PBE+U predicts that CsCr3F10 (Fm-3m) has an atomic volume of 11.9 Å³/atom. RPBE predicts that Sr2NbSnO6 (#87) has an atomic volume of 14.7 Å³/atom.